Computed values

| formula | symmetry | case | functional | work function φ [eV] |
|---|---|---|---|---|
| Al2NiNb | I-4m2 | (100) facet, 9.4 Å film | PBEsol | 4.22 |